With r2SCAN meta-GGA, we obtain for gallium at the Σ9 (114)[1-10] symmetric tilt grain boundary in bcc molybdenum (one solute atom per 0.84 nm²) (remark: not checked against measurements) a ΔE_seg,FS from substitutional bulk Mo, minimum-energy site on either fracture surface, negative if bound of -1.92 eV.
Calculations on Mn at the coincidence interface of Mo(110) with β-Si3N4(0001) (one solute atom per 1.05 nm², matched at 15:2 surface cells, rotated by 19.5°, Si3N4 strained by 3.6% and 1.5%) with r2SCAN meta-GGA (remark: not checked against measurements; an idealized interface, with no sites tried inside the Si3N4; the fracture surfaces are metastable; the parted face has a broken bond, near which the guest sits; includes a transfer of charge that parted faces wouldn't have) yield a solute segregation energy to the free Si3N4 fracture surface relative to a substitutional site in bulk Mo (negative if bound) of -2.71 eV.
With r2SCAN+rVV10, we obtain for Nb impurity at the coincidence-matched Mo(110)/bilayer-graphene heterointerface (one solute atom per 1.12 nm², matched at 16:22 surface cells, rotated by 6.2°, graphene strained by -0.1% and -2.6%) (remark: not checked against measurements; an idealized interface, with no sites tried inside the graphene) a free-surface segregation energy from a substitutional site in bulk Mo (negative if bound) (solute on the graphene fracture surface) of 5.92 eV.
With r2SCAN meta-GGA, we obtain for Cu at the Mo(110)/TaN(0001) coincidence interface with N-terminated WC-type TaN (one solute atom per 1.05 nm², matched at 15:14 surface cells, rotated by 0.4°, TaN strained by 1.4% and -0.7%) (remark: not checked against measurements; an idealized interface, with no sites tried inside the TaN; the fracture surfaces are metastable) a ΔE_seg (free surface) for a solute moving from a bulk Mo substitutional site onto the Mo fracture surface, negative if bound of -1.47 eV.